Task: estimate the MACE-MPA-0 (machine-learned potential) result for a FeNi(100) slab in P4/nmm, #129 (thickness t = 5.0 Å).
Answer: surface energy σ 2.5 J m-2

Q: What does PET-OMAD-S (machine-learned potential) give for a SnSi4C3Ge2(11-20) slab in P3m1, #156 (thickness t = 5.2 Å)?
A: The surface energy σ is 1.0 J m-2.

Q: What does SevenNet-0 (machine-learned potential) give for the (11-20) surface of NiZnInSb in P3m1 (6.4 Å film)?
A: The surface energy σ is 0.6 J m-2.

Q: What does optB88-vdW give for a Co2Fe(0001) slab in P-3m1, #164 (thickness t = 6.2 Å) (remark: doubtful: it includes the strain energy of another functional's geometry)?
A: The surface energy σ is 2.3 J m-2.

Task: estimate the DFT-PBE result for a Ni2ScSi2(100) slab in I4/mmm, #139 (thickness t = 7.6 Å).
Answer: surface energy σ 1.9 J m-2

Task: estimate the DFT-PBEsol result for the (100) surface of AlPb in C2/m (21.1 Å film).
Answer: surface energy σ 0.5 J m-2

Task: estimate the DFT-PBEsol result for a Ga3PAsSb(11-20) slab in P3m1, #156 (thickness t = 6.1 Å).
Answer: surface energy σ 0.6 J m-2

Q: What does DFT-PBE give for an ilmenite-type lithium niobate(0001) slab in R-3, #148 (thickness t = 9.4 Å) (remark: doubtful: it includes the strain energy of another functional's geometry)?
A: The surface energy σ is 0.3 J m-2.